Compound, System, Functional, Remark, Result
reduced-density amorphous InGaZnO4 (ρ = 4.75 g cm⁻³), "O atom (bonded to 1 In and 2 Ga; 3.68 Å from the defect) at an O vacancy holding one H (charge -1; as H on metal; the missing O was bonded to 3 In; nearest metals In at 1.6 Å, In at 1.9 Å, In at 2.1 Å, Zn at 3.0 Å and Zn at 3.3 Å)", LAK on r2SCAN geometries, "such values missed their lab check; a learned potential made the glass; it may ionize in a larger cell; metals trap two of the electrons, and in HSE06 such forms are almost never as stable as charge +1", ¹⁷O NMR quadrupolar coupling parameter C_Q 4.84 MHz
amorphous In-Ga-Zn-O (In:Ga:Zn = 5:1:3), "O atom (bonded to 3 In and 1 Zn; 3.70 Å from the defect) at interstitial H (charge +1; as a hydroxyl; nearest metals In at 2.5 Å, In at 2.5 Å, In at 3.0 Å, In at 3.0 Å and In at 3.0 Å)", r2SCAN, such values missed their lab check; a learned potential made the glass, ¹⁷O NMR quadrupolar coupling parameter C_Q -1.25 MHz; quadrupolar asymmetry parameter ηQ 0.75
amorphous In-Ga-Zn-O (In:Ga:Zn = 1:1:2), "O atom (bonded to 1 Ga and 2 Zn at 1.83 to 1.99 Å), quenched structure 5, no defects", LAK on r2SCAN geometries, such values missed their lab check; a learned potential made the glass, ¹⁷O NMR quadrupolar coupling parameter C_Q 5.02 MHz
amorphous In-Ga oxide (In:Ga = 1:1), "O atom (bonded to 3 In and 1 Ga; 2.73 Å from the defect) at an O vacancy (charge +2; the missing O was bonded to 3 In and 1 Ga; nearest metals Ga at 2.0 Å, In at 2.3 Å, In at 2.5 Å, In at 2.7 Å and In at 3.3 Å)", HSE06 on r2SCAN geometries, such values missed their lab check; a learned potential made the glass, ¹⁷O NMR quadrupolar coupling parameter C_Q -1.25 MHz
amorphous In-Ga-Zn-O (In:Ga:Zn = 1:3:2), "O atom (bonded to 2 Ga and 1 Zn at 1.79 to 2.24 Å), quenched structure 3, no defects", HSE06 on r2SCAN geometries, "such values missed their lab check; a learned potential made the glass; the sign means little, as η is near 1", ¹⁷O NMR quadrupolar coupling parameter C_Q -5.79 MHz
amorphous In-Ga-Zn oxide (In:Ga:Zn = 4:1:1), "O atom (bonded to 4 In at 2.08 to 2.52 Å), defect-free, quenched sample 2", HSE06 on r2SCAN geometries, such values missed their lab check; a learned potential made the glass, ¹⁷O NMR quadrupolar coupling parameter C_Q 3.26 MHz
amorphous Ga-Zn mixed oxide with a molar Ga-to-Zn ratio of 1:1, "O atom (bonded to 2 Ga and 1 Zn; 3.21 Å from the defect) at an O vacancy (charge 0; the missing O was bonded to 3 Ga; nearest metals Ga at 1.5 Å, Ga at 1.7 Å, Ga at 2.7 Å, Zn at 3.1 Å and Zn at 3.2 Å)", r2SCAN, such values missed their lab check; a learned potential made the glass, ¹⁷O NMR quadrupolar coupling parameter C_Q 4.83 MHz; quadrupolar asymmetry parameter ηQ 0.59
amorphous In-Zn mixed oxide with a molar In-to-Zn ratio of 1:2, "O atom (bonded to 1 In and 3 Zn at 1.96 to 2.21 Å), quenched structure 1, no defects", LAK on r2SCAN geometries, such values missed their lab check; a learned potential made the glass, ¹⁷O NMR quadrupolar coupling parameter C_Q 4.19 MHz
amorphous In-Ga-Zn oxide (In:Ga:Zn = 5:1:6), "O atom (bonded to 2 In and 2 Zn; 2.96 Å from the defect) at an O vacancy (charge 0; the missing O was bonded to 1 In and 3 Zn; nearest metals In at 1.5 Å, Zn at 1.8 Å, Zn at 1.9 Å, Zn at 2.6 Å and Zn at 3.0 Å)", HSE06 on r2SCAN geometries, such values missed their lab check; a learned potential made the glass, ¹⁷O NMR quadrupolar coupling parameter C_Q -3.08 MHz
amorphous In-Ga-Zn oxide (In:Ga:Zn = 3:2:1), "O atom (bonded to 4 In; 2.66 Å from the defect) at an O vacancy holding one H (charge +1; as H on metal; the missing O was bonded to 2 In and 2 Ga; nearest metals Ga at 2.1 Å, In at 2.2 Å, In at 2.2 Å, Ga at 2.4 Å and In at 3.5 Å)", LAK on r2SCAN geometries, such values missed their lab check; a learned potential made the glass, ¹⁷O NMR quadrupolar coupling parameter C_Q -1.65 MHz
amorphous Ga-Zn mixed oxide with a molar Ga-to-Zn ratio of 5:1, "O atom (bonded to 2 Ga and 1 Zn; 3.46 Å from the defect) at interstitial H (charge -1; as a hydroxyl; nearest metals Ga at 2.4 Å, Ga at 2.4 Å, Zn at 2.9 Å, Ga at 2.9 Å and Ga at 3.3 Å)", HSE06 on r2SCAN geometries, "such values missed their lab check; a learned potential made the glass; metals trap two of the electrons, and in HSE06 such forms are almost never as stable as charge +1", ¹⁷O NMR quadrupolar coupling parameter C_Q 6.06 MHz
In2O3 in the amorphous state, "O atom (bonded to 4 In; 3.49 Å from the defect) (the lower in coupling of 2 such) at interstitial H (charge +1; as a hydroxyl; nearest metals In at 2.4 Å, In at 2.4 Å, In at 2.8 Å, In at 2.9 Å and In at 3.3 Å)", HSE06 on r2SCAN geometries, "such values missed their lab check; a learned potential made the glass; the sign means little, as η is near 1", ¹⁷O NMR quadrupolar coupling parameter C_Q -2.45 MHz
amorphous In-Ga-Zn-O (In:Ga:Zn = 1:2:1), "O atom (bonded to 1 In, 1 Ga and 2 Zn at 1.82 to 2.37 Å), quenched structure 3, no defects", LAK on r2SCAN geometries, such values missed their lab check; a learned potential made the glass, ¹⁷O NMR quadrupolar coupling parameter C_Q 3.39 MHz
amorphous In-Ga-Zn-O (In:Ga:Zn = 3:1:2), "O atom (of a hydroxyl; neighbours In at 2.21 Å (which has 6 O), In at 2.21 Å (5 O), In at 2.21 Å (6 O); H at 0.999 Å; 1.0 Å from the defect) at interstitial H (charge +1; as a hydroxyl; nearest metals Ga at 2.4 Å, In at 2.6 Å, In at 2.6 Å, Zn at 2.7 Å and In at 2.8 Å)", HSE06 on r2SCAN geometries, such values missed their lab check; a learned potential made the glass, ¹⁷O NMR quadrupolar coupling parameter C_Q -4.44 MHz; quadrupolar asymmetry parameter ηQ 0.71
amorphous In-Zn mixed oxide with a molar In-to-Zn ratio of 1:3, "O atom (bonded to 3 In and 1 Zn; 3.88 Å from the defect) at an O vacancy (charge 0; the missing O was bonded to 2 In and 2 Zn; nearest metals Zn at 1.5 Å, In at 1.9 Å, In at 2.4 Å, Zn at 2.6 Å and Zn at 3.0 Å)", r2SCAN, such values missed their lab check; a learned potential made the glass; it may ionize in a larger cell; includes a lasting rearrangement of the glass, ¹⁷O NMR quadrupolar coupling parameter C_Q 1.83 MHz; quadrupolar asymmetry parameter ηQ 0.69
amorphous In-Zn mixed oxide with a molar In-to-Zn ratio of 1:1, "O atom (bonded to 1 In and 2 Zn; 2.87 Å from the defect) at an O vacancy (charge +2; the missing O was bonded to 3 In and 1 Zn; nearest metals In at 2.1 Å, Zn at 2.5 Å, In at 2.6 Å, In at 2.6 Å and In at 3.5 Å)", LAK on r2SCAN geometries, "such values missed their lab check; a learned potential made the glass; includes a lasting rearrangement of the glass; the sign means little, as η is near 1", ¹⁷O NMR quadrupolar coupling parameter C_Q 3.85 MHz